First-principles data

DFT (PBEsol) predicts that a single In adatom on the Mo(100) surface has a distance to the nearest Mo atom (at its lowest site) of 2.83 Å, a height above the clean surface's outermost atom (at its lowest site) of 1.64 Å, a Bader charge (at its lowest site) of -0.18 e and a magnitude of its Hirshfeld spin moment (at its lowest site) of 0.00 μB.